compound	symmetry	case	functional	remark	result
RbLiCl2	Cmcm	(100) surface, 10.2 Å film	DFT (LDA)	-	electron affinity 2.06 eV
Pt$_{3}$SeS$_{5}$	Cm, no. 8	-	mTASK	doubtful	electron effective mass m* 0.35 mₑ
LiAcSbH	P3m1, no. 156	neutral antimony vacancy (VSb), 32-atom cell	DFT-r2SCAN	-	avg. 1NN radial relaxation around the defect (+ outward, − inward) -0.235 Å; maximum atomic displacement in the host lattice 0.260 Å
V$_{3}$WIr$_{4}$	Imm2, no. 44	-	RPA@r2SCAN	-	formation energy -0.49 eV atom⁻¹
Ag$_{2}$CdSiS$_{3}$Te	Cm, no. 8	-	TM	-	electron effective mass m* 0.17 mₑ
Ca$_{2}$Cu$_{3}$ZnGa$_{4}$	P$\bar{4}$m2, no. 115	substitutional tin on the gallium site (SnGa) (site 3 of 3), 1 in 16	DFT-r2SCAN	doubtful: the cells may differ in a second way, such as a distortion that only some of them made, so their differences needn't come from the stated change	DOS within ~0.4 eV of E$_{F}$ 0.380 states/eV per atom
Hf$_{2}$NbCN$_{2}$(100)	I4mm, no. 107	9.5 Å film	DFT-r2SCAN	-	average nearest-neighbor distance 2.157 Å; film thickness (nucleus to nucleus) 8.012 Å; min. internuclear distance 2.016 Å
Ag$_{4}$SiGeS$_{6}$	P2$_{1}$, no. 4	-	ωB97X	doubtful: it includes the strain energy of another functional's geometry	energy relative to the composition-weighted average of Ag$_{2}$SiS$_{3}$ and Ag$_{2}$GeS$_{3}$ in their P21/c forms 0.877 meV/atom
Cd$_{3}$S$_{2}$Te(010)	Imm2, no. 44	6.4 Å film	DFT-PBEsol	-	ionisation energy 5.17 eV
Ta$_{2}$Nb$_{4}$As$_{3}$P$_{3}$	Cm, no. 8	-	DFT-r2SCAN	-	lattice parameter along the a axis 12.08 Å; cell length b 3.413 Å; c-axis length 10.12 Å
Al$_{5}$PAsSb$_{3}$(11$\bar{2}$0)	R3m, no. 160	6.3 Å film	DFT-r2SCAN	-	γ$_{surf}$ 0.70 J/m^2
NbVMo$_{6}$	Amm2, no. 38	-	DFT-r2SCAN	-	lattice parameter along the a axis 4.450 Å; cell length b 6.301 Å; c-axis length 8.891 Å